Calculations on gaseous Mg(SH)⁻ (singlet, anion of: (sulfanyl)magnesium) with ωB97X-D3(BJ) yield a Mg–S distance of 2.470 Å.